DFT results

interstitial O at the 180° domain wall on (010) in polar orthorhombic (Pca21) HfO2, with the tetragonal pattern kept and the polar layers in register, charge -2, defect at (0, 0, 0.5) of the non-polar parent's cell, one defect per 53 Å² of wall by PBEsol on r²SCAN+rVV10 geometries (remark: not checked against measurements; the defect partly reverses its neighbours; the defect changes its form as the wall passes; a layer can be half reversed, so the wall's places are only nominal; the extra O can hold its layer partly reversed; the wall slides freely from some places; uncorrected for its images' field, which can attract the wall) → defect–domain-wall binding energy (positive = attractive) 0.083 eV
K substituting for Pb at the 180° domain wall on (100) in tetragonal PbTiO3, with a and b clamped to SrTiO3, charge -1, defect at (0, 0, 0) of the non-polar parent's cell, one defect per 65 Å² of wall by PBEsol on r²SCAN+rVV10 geometries (remark: not checked against measurements; uncorrected for its images' field, which can attract the wall) → defect–domain-wall binding energy (positive = attractive) 0.159 eV, abs(E_domain 1 − E_domain 2) of the defect 0.000 eV
vacant O site at the 180° domain wall lying in the (010) plane of the polar o-phase (Pca2₁) of ZrO2, with the tetragonal pattern reversed and the polar layers in register, which is locally Pbca, charge +2, defect at (0.25, 0.25, 0.25) of the non-polar parent's cell, 4-fold O site, one defect per 54 Å² of wall by PBEsol on r²SCAN+rVV10 geometries (remark: not checked against measurements; uncorrected for its images' field, which can attract the wall) → defect–domain-wall binding energy (positive = attractive) -0.001 eV, abs(E_domain 1 − E_domain 2) of the defect 0.001 eV
Si substituting for Al at the 180° domain wall on (11-20) in wurtzite AlN, the armchair inversion boundary, charge +1, one defect per 107 Å² of wall by PBEsol on r²SCAN+rVV10 geometries (remark: not checked against measurements; uncorrected for its images' field, which can attract the wall) → defect–domain-wall binding energy (positive = attractive) 0.038 eV, abs(E_domain 1 − E_domain 2) of the defect 0.000 eV
barium vacancy point defect sitting on the 180° wall between ferroelectric domains, wall plane (100), in the tetragonal phase of BaTiO3, with a and b clamped to SrTiO3, charge -2, defect at (0, 0, 0) of the non-polar parent's cell, one defect per 65 Å² of wall by r²SCAN+rVV10 (remark: not checked against measurements; uncorrected for its images' field, which can attract the wall) → defect–domain-wall binding energy (positive = attractive) 0.012 eV, abs(E_domain 1 − E_domain 2) of the defect 0.000 eV
B substituting for Al at the 180° domain wall on (10-10) in wurtzite AlN, the zigzag inversion boundary IDB*, at -2% biaxial strain across the polar axis, charge 0, one defect per 92 Å² of wall by LDA on r²SCAN+rVV10 geometries (remark: not checked against measurements) → defect–domain-wall binding energy (positive = attractive) 0.215 eV, abs(E_domain 1 − E_domain 2) of the defect 0.000 eV
zirconium substituted on the hafnium site at the 180° domain wall on (100) in ferroelectric Pca2_1 HfO2, with the tetragonal pattern reversed and the polar layers in register, charge 0, defect at (0, 0, 0) of the non-polar parent's cell, one defect per 51 Å² of wall by HSE06 on r²SCAN+rVV10 geometries (remark: not checked against measurements) → defect–domain-wall binding energy (positive = attractive) 0.027 eV, abs(E_domain 1 − E_domain 2) of the defect 0.001 eV
Sn-on-Ti substitution at the (101) wall between head-to-tail 90° domains in tetragonal PbTiO3, charge 0, defect at (0.5, 0.5, 0.5) of the non-polar parent's cell, one defect per 89 Å² of wall by HSE06 on r²SCAN+rVV10 geometries (remark: not checked against measurements) → defect–domain-wall binding energy (positive = attractive) 0.171 eV, abs(E_domain 1 − E_domain 2) of the defect 0.001 eV
vacant O site at the 180° domain wall lying in the (100) plane of the polar o-phase (Pca2₁) of Hf0.5Zr0.5O2, with the tetragonal pattern reversed and the polar layers in register, cations ordered in planes that alternate along c, charge +2, defect at (0.25, 0.25, 0.25) of the non-polar parent's cell, 4-fold O site, one defect per 51 Å² of wall by r²SCAN+rVV10 (remark: not checked against measurements; the wall slides freely from some places; uncorrected for its images' field, which can attract the wall) → defect–domain-wall binding energy (positive = attractive) 0.310 eV
lanthanum substituted on the hafnium site at the 180° domain wall on (010) in ferroelectric Pca2_1 HfO2, with the tetragonal pattern kept and the polar layers in register, at -1% biaxial strain across the polar axis, charge -1, defect at (0, 0, 0) of the non-polar parent's cell, one defect per 53 Å² of wall by r²SCAN on r²SCAN+rVV10 geometries (remark: not checked against measurements; the wall slides freely from some places; uncorrected for its images' field, which can attract the wall) → defect–domain-wall binding energy (positive = attractive) 0.271 eV
Fe_Ti–V_O defect complex at the 180° (100) domain wall in tetragonal PbTiO3, with a and b clamped to SrTiO3, charge +1, defect at (0.5, 0.5, 0.5) and (0.5, 0, 0.5) of the non-polar parent's cell, one defect per 65 Å² of wall by LDA on r²SCAN+rVV10 geometries (remark: not checked against measurements; uncorrected for its images' field, which can attract the wall) → defect–domain-wall binding energy (positive = attractive) 0.284 eV, abs(E_domain 1 − E_domain 2) of the defect 0.004 eV
silicon substituted on the hafnium site at the 180° domain wall on (100) in ferroelectric Pca2_1 Hf0.5Zr0.5O2, with the tetragonal pattern reversed and the polar layers in register, cations ordered in planes that alternate along c, charge 0, defect at (0, 0, 0) of the non-polar parent's cell, one defect per 51 Å² of wall by HSE06 on r²SCAN+rVV10 geometries (remark: not checked against measurements; the defect partly reverses its neighbours; the wall doesn't stay at some places; the wall slides freely from some places) → defect–domain-wall binding energy (positive = attractive) 0.100 eV